Simulation summary

ordered Ta₀.₅Nb₀.₅P (#44), S(P) defect (next to 4 Nb and 2 Ta), biaxial ε∥ = +0.5% on (010) ≡ {100}_tet, doping level 1/18 by PET-OMat-S (machine-learned potential) -> energy of substitution -0.14 eV
ZrCu₂P₂ (#164), (0001) surface plane, slab thickness = 18.3 Å by PET-MAD-S 1.6 (machine-learned potential) -> surface energy 0.83 J/m2
GaIn₅S₆, Ge(In) defect (site 2 of 3) in a sheet, 1 of 15 replaced by HSE06 hybrid DFT -> calculated widest gap in the density of states around EF 2.098 eV, calculated energy gap between occupied and unoccupied states 0.198 eV, largest local spin magnetic moment μ_spin 0.125 μB
GeC3O8 (C2), B substituting for C (site 2 of 2), 1 in 6 by r2SCAN meta-GGA -> total spin magnetic moment of the cell 1 μB, largest local spin magnetic moment μ_spin 0.141 μB
AlB₅N₆ (#157) by GGA-PBEsol -> highest phonon frequency at q = 0 for the cell used in the calculation 1051 cm-1, enthalpy of mixing ΔH_mix from the P63mc end members AlN and BN 133.6 meV per atom
CaAg (Cmcm), neutral Ca vacancy, 24-atom cell by GGA-PBEsol -> density of states within about 0.4 eV of the Fermi energy 0.509 states/eV per atom
TiWRu2 (P4/mmm), (110) surface, 12.5 Å film by GGA-PBEsol -> electron work function 4.62 eV
anatase-type tin dioxide, (100) surface plane, slab thickness = 8.0 Å by rigid-ion Morse (force field) -> surface energy 1.80 J/m2
beta-MoSi2 (P6222), neutral Li interstitial, 27-atom cell, Mo-rich by AM05 (remark: doubtful: it includes the strain energy of another functional's geometry) -> formation energy 4.91 eV
RbK2AgCr2O8 (P-3m1) by PBE+U (remark: doubtful) -> electron effective mass 3.87 m₀
NiFe (#166), (112̄0) surface plane, slab thickness = 6.3 Å by GGA-PBE -> average nearest-neighbour interatomic distance 2.435 Å, slab thickness d between the centres of the outermost atoms 4.950 Å, minimum interatomic distance 2.386 Å
AlIn2Ga9Se12 (P31m) by PET-OMAD-S+D3(BJ) (machine-learned potential) -> formation energy -0.50 eV/atom